Calculated properties

With rev-vdW-DF2//r2SCAN+rVV10, we obtain for the reaction Hf(NMe2)4 → HfC8H24N4(H)* (in which the surface's O-H bond parts, with what it took from the surface in brackets; Hf(NMe2)4 = tetrakis(dimethylamido)hafnium) on monoclinic HfO2(001) after amination to coverages of 3.8 nm⁻² bridging NH2 and 3.8 nm⁻² bridging OH (1.06 nm² periodic slab model) (remark: not checked against measurements; the slab has a lower form) a reaction energy with the products still adsorbed and the surface annealed, referenced to the separated reactants of -1.56 eV.